DFT results

formula	symmetry	system	method	average DOS within approximately ±0.4 eV of the Fermi level [states/eV per atom]
monoclinic RuCo₂NiSi₈	#12	P = 6 GPa	DFT-PBE	0.347